Computed values

With hybrid DFT (HSE06), we obtain for interstitial oxygen near the Al2O3/Si(001) heterointerface (depth 1.9 Å into Si measured from interface 2, the lower Si(001) face facing Al2O3, 2 Si bonding partners at charge 0, 2 Si at charge -2) (remark: one site in one model; its rebonding leaves an atom further out short of a bond; its depth differs with its charge; this method missed its lab check) a Fermi contact coupling of 29Si at the atom carrying the most spin, charge state -1 of -296.8 MHz.